First-principles data

a free-standing (100) film of 6 cation layers cut from antipolar orthorhombic (Pbca) HfO2, indexed on a 10.0 × 5.2 × 5.0 Å cell, with 2 HF taken up on each face per 26 Å² cell | one-shot HSE06 on r2SCAN+rVV10 orbitals and geometries (remark: not checked against measurements; the bare film is only metastable) | binding energy per adsorbed HF relative to the pristine film (negative for favorable binding): -2.270 eV
slab model of the orthorhombic Pca21 ZrO₂ (001) surface (free-standing, 3 cation layers), P along c, adsorption of 1 OH⁻ on the P+ surface and 1 H⁺ on the P− surface per 27 Å² | LDA on r2SCAN+rVV10 geometries (remark: not checked against measurements; the bare film is only metastable) | reaction energy ΔE per +/− charge pair deposited on the surfaces of the adsorbate-free slab, with H₂O as reactant (negative if downhill): -3.577 eV
slab model of the orthorhombic Pca21 Hf₀.₅Zr₀.₅O₂ (011) surface (free-standing, 8 cation layers), c as the polar axis, Hf layers alternating with Zr layers, each surface carrying 2 adsorbed H₂O per 37 Å² | PBEsol on r2SCAN+rVV10 geometries (remark: the same calculation in r2SCAN+rVV10 missed its lab check; includes the effect of the field from its faces' net charge; the bare film is only metastable; it may have no barrier to the lower form; only metastable) | binding energy per adsorbed H₂O relative to the pristine film (negative for favorable binding): -1.580 eV